First-principles data

When Ge5SSe2Te2 [R3m, rhombohedral] ((0001) biaxial strain, ε = +1%) is calculated with DFT-r2SCAN, the perpendicular strain ε⊥ along the (0001) normal is -1.395 %.
We ran PET-OMat-S (machine-learned potential) on V2Zn5Pt [C222, orthorhombic] and found that its formation energy per atom is -0.1 eV per atom.
We ran rSCAN on TiOs2Sn [Fm-3m, cubic] (remark: doubtful: the gap is so narrow that the bands may be crossed or inverted) and found that its computed band gap is 0.1 eV.
When SnWMoS6 [Cm, monoclinic] (under uniaxial strain of +2% in the [010] direction) is calculated with SCAN+rVV10, the V/N is 20 Å³ per atom.